Computed values

At the HSE06 level, HfZrO in P3m1 shows a N(E) within ~0.4 eV of EF of 0.211 states/eV per atom, a Voigt–Reuss–Hill shear modulus of 114.5 GPa, a Young's modulus E in the Hill approximation of 284.2 GPa, an elastic stiffness coefficient c11 of 340.0 GPa, an elastic stiffness coefficient c12 of 101.3 GPa and an elastic stiffness coefficient c13 of 110.7 GPa.